Computed values

WPd2 (space group Immm), +1% biaxial strain in the (001) plane / DFT-PBEsol (remark: without LO-TO splitting) / highest Γ-point phonon frequency 229 cm-1
At2 Cl2 Cs2 Pb1 (space group #139), at 6 GPa / HSE12s (remark: without LO-TO splitting) / highest Γ-point phonon frequency 226 cm-1
Ag1 Ni1 Sc2 (space group #225) / PET-OMat-S (machine-learned potential) (remark: without LO-TO splitting) / highest Γ-point phonon frequency 226 cm-1
Ir1 Li1 Se2 (space group #166), on the lattice of LiIrS2 / r²SCAN+D3(BJ) (remark: without LO-TO splitting) / highest Γ-point phonon frequency 302 cm-1